PBEsol predicts that the point defect Ga_Sb^0 (next to 1 Al and 3 Ga) in Al2Ga4P3Sb3 [Pm, #6] (24-atom cell, μi = μi(pure element)) (remark: doubtful) has a defect formation energy of 0.7 eV. PET-OMat-S (machine-learned potential) gives a neutral C vacancy in Sc3C2 [P-3m1] (35-atom cell, C-rich) a defect formation energy of 0.5 eV. SevenNet-0+D3(BJ) (machine-learned potential) predicts that the point defect V_P^0 in ordered InP0.5As0.5 [P3m1, #156] (36-atom cell, μi = μi(pure element)) has a defect formation energy of 1.5 eV. LDA gives the point defect V_Rh^0 in Rh6Ca2B [Fm-3m, #225] (36-atom cell, μi = μi(pure element)) (remark: doubtful: it includes the strain energy of another functional's geometry) a defect formation energy of 1.4 eV.